First-principles data

compound  symmetry  functional  hole mass (along c) [m_e]  hole mass (along a) [m_e]
P₂PdRb₂  Cmcm  r²SCAN+rVV10  0.29  32